Simulation summary

## ordered GeS0.25Se0.75 in Pm, (001) in-plane biaxial strain of +1.2%
rev-vdW-DF2 results
longest distance from Se to its first shell of neighbours: 2.614 Å
strain normal to the (001) plane: -0.439 %